1. amorphous SiO₂ with 4.1×10¹⁴ OH/cm², reaction HexSH → C6H13S* + H* (by S-H scission, opening one of the surface's Si-O bonds; HexSH = hexanethiol), 1.45 nm² cell: rev-vdW-DF2//r²SCAN+rVV10 (remark: r2SCAN+rVV10 missed its lab check on barriers; a lower path may exist; one patch of a glass that a learned potential made; the saddle covers only part of the step; the slab has a lower form) activation energy Ea referenced to the adsorbed state 1.59 eV, ETS relative to the separated reactants 0.60 eV
2. Si, vacancy–O complex (V_Si–Oᵢ), net spin 1 μB at charge +1 and 0 μB at charge 0: HISS (remark: a lower electronic state was found; one vibration describes it poorly; from an extrapolated curve; such values missed their lab check) Huang–Rhys S of the final charge state +1 after a vertical transition at the geometry of charge state 0 43
3. amorphous InGaZnO_x (In/Ga/Zn molar ratio 4/1/1), O atom (neighbours Zn at 2.04 Å (which has 4 O), In at 2.09 Å (5 O), Ga at 2.11 Å (5 O), In at 2.16 Å (6 O); 2.79 Å from the defect) at interstitial H (charge -1; as H on metal; nearest metals In at 1.9 Å, In at 2.1 Å, In at 2.9 Å, In at 3.0 Å and Zn at 3.4 Å): LAK ΔSCF on r²SCAN geometries (remark: not checked against measurements; a learned potential made the glass; usually not the lowest form at this charge; without the cell's charged background, about 0.2 eV higher per unit of positive charge) O 1s core-level shift (CLS) from the mean O binding energy in the pristine film -0.25 eV
4. amorphous WO3 with 4.1 OH per nm² (a model of tungsten's native oxide), reaction Ru(PhEt)(Et-chd) → C16H21Ru* + H* (by C-H scission; Ru(PhEt)(Et-chd) = (1-ethyl-1,4-cyclohexadiene)(ethylbenzene)ruthenium), 1.46 nm² cell: optB88-vdW//r²SCAN+rVV10 (remark: r2SCAN+rVV10 missed its lab check on barriers; a lower path may exist; one patch of a glass that a learned potential made; the path was followed in a higher electronic state) ETS relative to the separated reactants 0.01 eV
5. oxygen vacancy in amorphous mixed Ga–Zn oxide, metal ratio Ga:Zn = 1:2, 156-atom sample no. 1: HSE06 (relaxed in HSE06) + transition-state theory with r²SCAN prefactors (remark: a learned potential made the glass; not checked against measurements) activation energy for defect diffusion (charge +2, 100–400 °C) 1.45 eV, log10 of the diffusion pre-exponential factor D0 in cm²/s, charge state +2, 100 to 400 °C -1.4
6. Co (Fm-3m, cubic), (100) cleavage, cut between atomic planes 1.73 Å apart: RPBE on rescaled PBEsol geometries (remark: not checked against measurements) relaxed cleavage energy (sum over both faces, 1×1 cell) 4.44 J/m², unrelaxed cleavage energy (total for both faces) 4.50 J/m², maximum traction under rigid separation (estimated at the PBEsol peak-traction opening) 30.6 GPa
7. free-standing (111) slab of monoclinic (P21/c) HfO₂ with 5 cation layers, with 3 H2O taken up on each face per 49 Å² cell: one-shot HSE06 on r²SCAN+rVV10 orbitals and geometries (remark: not checked against measurements) energy with respect to the bulk monoclinic (P21/c) phase and isolated H₂O at 0 K 28.8 meV per cation
8. amorphous InGaZnO_x (In/Ga/Zn molar ratio 2/2/1), O atom (bonded to 2 Ga and 1 Zn; 3.95 Å from the defect) at interstitial H (charge +1; as a hydroxyl; nearest metals Zn at 2.4 Å, Zn at 2.6 Å, In at 2.7 Å, In at 2.7 Å and In at 2.8 Å): LAK on r²SCAN geometries (remark: such values missed their lab check; a learned potential made the glass) NQCC C_Q for ¹⁷O 5.98 MHz
9. C_i at the asymmetric 104° (2 -3 5)/(-1 0 -1) GB in NiSi (MnP type), site ranked 76 of 147 from the most stable by a learned potential, 0.79 solute atoms per nm²: DFT-r2SCAN (remark: may depend on the cell's size) min. C-Si interatomic distance, d_min 1.82 Å, Q_Bader of solute C -2.13 e, Voronoi volume of the carbon solute atom 8.2 Å³
10. the reaction CH* → C* + H* on Si-terminated Mo3Si(110): harmonic transition-state theory on optB88-vdW//rev-vdW-DF2 (remark: the same calculation in rev-vdW-DF2 missed its lab check on barriers) decadic logarithm of the forward rate coefficient in s⁻¹ at 200 °C 0.0, decadic logarithm of the forward rate coefficient in s⁻¹ at 300 °C 2.3, decadic logarithm of the forward rate coefficient in s⁻¹ at 400 °C 3.9, log10(k_rev/s⁻¹) at 300 °C, per site at unit coverages 11.5
11. zinc blende AlP (F-43m, cubic), Cl incorporated on the P sublattice (ClP), in the growth that favours it most, with chemical potentials relative to the elements of -2.37 eV for Cl and -1.49 eV for P: r²SCAN with HSE06 band edges (remark: not checked against measurements) formation energy at the VBM for charge state +2 -0.78 eV, formation energy at the VBM for charge state +1 1.02 eV, formation energy at the VBM for charge state 0 3.15 eV, defect formation energy E^f for a mid-gap Fermi level 1.50 eV
12. Pbcn-HfO₂ containing 3.12 at.% Sc (cation basis) and 1.56 at.% F (anion basis), stress-free, one quasi-random Hf31ScO63F cell: HSE06 on r²SCAN+rVV10 geometries (remark: not checked against measurements) energy relative to the polar orthorhombic Pca2_1 phase -0.2 meV per formula unit
13. amorphous In-Ga-Zn oxide (In:Ga:Zn = 1:1:2), O atom (neighbours Zn at 1.93 Å (which has 4 O), In at 2.08 Å (5 O), In at 2.17 Å (6 O); 3.85 Å from the defect) at an O vacancy holding two H (charge 0; as two H on metals; the missing O was bonded to 3 In and 1 Zn; nearest metals In at 2.1 Å, Zn at 2.3 Å, In at 2.5 Å, In at 2.6 Å and Zn at 3.4 Å): r²SCAN ΔSCF (remark: not checked against measurements; a learned potential made the glass; includes a lasting rearrangement of the glass) O 1s core-level shift (CLS) from the mean O binding energy in the pristine film -0.81 eV
14. fragmentation of adsorbed Mo(CO)₂ into Mo(CO) and CO adspecies on Si-terminated t-MoSi₂(112): r²SCAN+rVV10//rev-vdW-DF2 (remark: this method puts whole depositions too far uphill) reaction energy at infinite separation of the adsorbed species 1.31 eV
15. amorphous InGaZnO_x (In/Ga/Zn molar ratio 5/1/3), H atom (neighbours Ga at 1.74 Å (which has 4 O), In at 2.25 Å (5 O), In at 2.36 Å (5 O); nearest O at 2.56 and 2.66 Å) at an O vacancy holding one H (charge +1; as H on metal; the missing O was bonded to 3 In and 1 Ga; nearest metals Ga at 1.8 Å, In at 2.2 Å, In at 2.3 Å, In at 2.3 Å and In at 3.4 Å): DFT-r2SCAN (remark: such values missed their lab check, which had only other elements; a learned potential made the glass) electric quadrupole coupling constant C_Q of the ²H nucleus 0.043 MHz, ηQ 0.15
16. zinc blende SiC, Sc incorporated on the C sublattice (ScC), with the pure elements as reservoirs: DFT-HSE06 (remark: a hybrid suits this metal reservoir poorly; not checked against measurements) defect formation energy E^f for a mid-gap Fermi level 7.37 eV, most stable charge state with the Fermi level at midgap 1 e, formation energy at the VBM for charge state +4 4.50 eV, formation energy at the VBM for charge state +3 4.60 eV, formation energy at the VBM for charge state +2 5.26 eV, formation energy at the VBM for charge state +1 6.25 eV